Compound	Space group	Functional	Birefringence δ	Index of refraction
cubic ZrRhSb	F-43m	r²SCAN, of the electrons alone, at long wavelengths	0.000	3.878
orthorhombic PbLaCuS3	Cmcm	r²SCAN, of the electrons alone, at long wavelengths	0.295	2.900
rhombohedral Pb3Sb2Te2S4	R-3m	r²SCAN, of the electrons alone, at long wavelengths	0.522	4.221
triclinic Li3ICl6	P-1	r²SCAN, of the electrons alone	0.382	1.788
monoclinic KGaSe2	C2/c	r²SCAN, of the electrons alone, at long wavelengths	0.300	2.099
BaPbF4	P4/mmm	HSE06, of the electrons alone, at long wavelengths	0.018	1.606
cubic Hg3Te2Br2	I213	r²SCAN, of the electrons alone	0.000	2.609
monoclinic Sr(SeCN)2	C2/c	r²SCAN, of the electrons alone, at long wavelengths	0.321	1.893
tetragonal CsCuCdS2	I-4m2	r²SCAN, of the electrons alone	0.218	2.263
orthorhombic Bi(C2O4)(OH)	Pnma	HSE06, of the electrons alone, at long wavelengths	0.299	1.810
tetragonal TlAgSe	P4/nmm	r²SCAN, of the electrons alone, at long wavelengths	0.405	3.568
stannite Cu2ZnSiTe4	I-42m	r²SCAN, of the electrons alone, at long wavelengths	0.141	3.336
Ba2BN2Cl	R-3m	r²SCAN, of the electrons alone	0.015	1.841
trigonal PbSb2Te4	P-3m1	r²SCAN, of the electrons alone, at long wavelengths	1.892	4.702
monoclinic Ra2LaI2Br5	P21/m	r²SCAN, of the electrons alone	0.084	1.970
trigonal PbMgSe2	P3m1	r²SCAN, of the electrons alone	0.121	2.639
tetragonal Sr4Bi2O	I4mm	r²SCAN, of the electrons alone, at long wavelengths	0.102	2.842
orthorhombic Na5SbS4I2	Amm2	r²SCAN, of the electrons alone, at long wavelengths	0.063	1.866
orthorhombic ZrGeTe4	Cmc21	r²SCAN, of the electrons alone, at long wavelengths	0.785	3.670
orthorhombic K2NiP2	Cmcm	r²SCAN, of the electrons alone, at long wavelengths	0.917	2.721
demicheleite-(I) (BiSI)	-	r²SCAN, of the electrons alone, at long wavelengths	0.649	2.947
WO2Br2	Cc	r²SCAN, of the electrons alone, at long wavelengths	0.161	2.295
α-NaFeO2-type KBiS2	-	r²SCAN, of the electrons alone	0.754	2.633
triclinic As3PS6	P1	r²SCAN, of the electrons alone	0.660	2.507